First-principles data

formula & case & method & remark & result \\
\hline
beta-Si$_3$N$_4$ & at 15 GPa & r2SCAN & - & hole conductivity effective mass (directional harmonic mean) 0.985 m₀ \\
fcc La & - & rSCAN & doubtful: it includes the strain energy of another functional's geometry & energy relative to hcp -22.21 meV atom⁻¹ \\